[DFT-PBE] TiHf₃Si₈ (space group No. 21), ε_biax = +2% in the (001) plane: length of lattice vector a = 8.716 Å, b = 9.015 Å, unit-cell edge length c = 4.962 Å, ρ = 6.883 g/cm³, average nearest-neighbor distance = 2.642 Å, smallest first-neighbour distance of hafnium = 2.693 Å
[DFT-PBE] Nb₃TaN₄ (space group No. 6): length of lattice vector a = 5.655 Å, b = 3.223 Å, unit-cell edge length c = 5.735 Å, ρ = 8.194 g/cm³, average nearest-neighbor distance = 2.053 Å, lattice parameter β (conventional cell) = 90.44 degrees
[DFT-PBEsol] Pb2MgSSe2 (space group Immm), +1% biaxial strain in the (010) plane: length of lattice vector a = 4.096 Å, b = 5.953 Å, unit-cell edge length c = 12.56 Å, ρ = 6.819 g/cm³, average nearest-neighbor distance = 2.816 Å, smallest first-neighbour distance of selenium = 2.750 Å
[DFT-PBE] SnPbRb₂I₆ (space group No. 123): length of lattice vector a = 6.337 Å, unit-cell edge length c = 12.67 Å, ρ = 4.107 g/cm³, average nearest-neighbor distance = 3.409 Å
[DFT-PBEsol] rutile-type VF₂, ε_biax = -0.5% in the (001) plane: length of lattice vector a = 4.709 Å, unit-cell edge length c = 3.263 Å, ρ = 4.082 g/cm³, average nearest-neighbor distance = 2.049 Å, smallest first-neighbour distance of vanadium = 2.049 Å, longest V–neighbour distance in the first coordination sphere = 2.074 Å [expt.: unstrained VF2 (P42/mnm): density = 3.96 g/cm³ (293 K); unstrained VF2 (rutile, P42/mnm): a = 4.803, c = 3.235 Å]
[DFT-PBE] Nb₄Hf₃ (space group No. 42), -1% strain applied along the [010] axis: length of lattice vector a = 3.381 Å, b = 4.912 Å, unit-cell edge length c = 33.24 Å, ρ = 10.91 g/cm³, average nearest-neighbor distance = 2.843 Å, smallest first-neighbour distance of niobium = 2.753 Å
[rVV10] PtNbSe₄ (space group No. 10): length of lattice vector a = 5.877 Å, b = 3.716 Å, unit-cell edge length c = 6.424 Å, ρ = 7.149 g/cm³, average nearest-neighbor distance = 2.605 Å, lattice parameter β (conventional cell) = 90.42 degrees
[DFT-PBE] Sn₄Mn₉Sm (space group No. 140): length of lattice vector a = 8.622 Å, unit-cell edge length c = 12.48 Å
[DFT-r2SCAN] Nb₂TiHfN₄ (space group No. 10), ε_biax = +0.75% in the (001) plane: length of lattice vector a = 5.394 Å, b = 3.128 Å, unit-cell edge length c = 5.402 Å, ρ = 9.053 g/cm³, average nearest-neighbor distance = 2.179 Å, smallest first-neighbour distance of hafnium = 2.190 Å
[PBE+D3(BJ)] TiZrS₂Se₂ (space group No. 6), ε_biax = +1.2% in the (100) plane: length of lattice vector a = 5.747 Å, b = 3.598 Å, unit-cell edge length c = 6.234 Å, ρ = 4.652 g/cm³, average nearest-neighbor distance = 2.502 Å, smallest first-neighbour distance of selenium = 2.575 Å
[DFT-r2SCAN] Al₃GaSb₂As₂ (space group No. 6), +2% strain applied along the [010] axis: length of lattice vector a = 6.860 Å, b = 4.263 Å, unit-cell edge length c = 7.182 Å, ρ = 4.301 g/cm³, average nearest-neighbor distance = 2.525 Å, smallest first-neighbour distance of arsenic = 2.463 Å
[DFT-PBEsol] Sc4InN5 (space group R-3m), -0.75% biaxial strain in the (0001) plane: length of lattice vector a = 3.174 Å, unit-cell edge length c = 38.99 Å, ρ = 5.340 g/cm³, average nearest-neighbor distance = 2.236 Å, smallest first-neighbour distance of nitrogen = 2.215 Å, longest N–neighbour distance in the first coordination sphere = 2.294 Å
[DFT-PBEsol] VTaS₅ (space group No. 107), at a pressure of 4 GPa: length of lattice vector a = 6.252 Å, unit-cell edge length c = 10.30 Å, ρ = 3.233 g/cm³, average nearest-neighbor distance = 2.169 Å, smallest first-neighbour distance of sulfur = 2.100 Å, longest S–neighbour distance in the first coordination sphere = 2.307 Å
[DFT-PBEsol] Sn₂GeTe₃ (space group No. 164), ε_biax = +2% in the (112̄0) plane: length of lattice vector a = 4.374 Å, unit-cell edge length c = 11.06 Å, ρ = 6.383 g/cm³, average nearest-neighbor distance = 3.068 Å, smallest first-neighbour distance of germanium = 2.991 Å, longest Ge–neighbour distance in the first coordination sphere = 3.041 Å
[DFT-PBEsol] Ga3Al2Sb5 (space group R3m), +3% uniaxial strain along [1-100]: length of lattice vector a = 4.428 Å, unit-cell edge length c = 52.81 Å, ρ = 4.938 g/cm³, average nearest-neighbor distance = 2.658 Å, smallest first-neighbour distance of antimony = 2.646 Å, longest Sb–neighbour distance in the first coordination sphere = 2.692 Å
[DFT-PBEsol] LiMg2 (space group P-3m1), +1.5% uniaxial strain along [11-20]: length of lattice vector a = 3.139 Å, unit-cell edge length c = 15.11 Å, ρ = 1.414 g/cm³, average nearest-neighbor distance = 3.069 Å, smallest first-neighbour distance of lithium = 3.025 Å, longest Li–neighbour distance in the first coordination sphere = 3.195 Å